Simulation summary

bare Si(001)-2×1 surface, reaction SiH4(g) → SiH3* + H* (dissociative adsorption) at facing atoms of two dimer rows (bare Si and bare Si), periodic surface cell, 2.36 nm² by transition-state theory on r²SCAN+rVV10 (remark: this method missed its lab check on barriers; a state with two lone dangling bonds may have a lower, spin-polarized form) -> log10 of the reaction rate per free site in s⁻¹ from the gas at 1 Torr and 600 °C 4.5, log10 of the reaction rate per free site in s⁻¹ from the gas at 1 Torr and 800 °C 4.2, log10 of the reaction rate per free site in s⁻¹ from the gas at 1 Torr and 1000 °C 4.0
α-cristobalite SiO2(101) with 4.9 single silanols per nm², etch step (*O)2Si(OH)2 + HF(g) → (*O)SiF(OH)2 + *OH (HF breaking the Si-O back bond; once the site has reacted with 1 H2O), 1.63 nm² cell by transition-state theory on RPBE//r²SCAN+rVV10 (remark: r2SCAN+rVV10 missed its lab check on barriers) -> log10 of the reaction rate per free site in s⁻¹ from the gas phase at 1 Torr and 25 °C -15.9, log10 of the reaction rate per free site in s⁻¹ from the gas phase at 1 Torr and 250 °C -8.4, log10 of the reaction rate per free site in s⁻¹ from the gas phase at 1 Torr and 600 °C -4.4, decadic logarithm of the barrier-crossing rate constant in s⁻¹ from the adsorbed state at 25 °C -11.4, decadic logarithm of the barrier-crossing rate constant in s⁻¹ from the adsorbed state at 250 °C -1.5, decadic logarithm of the barrier-crossing rate constant in s⁻¹ from the adsorbed state at 600 °C 3.7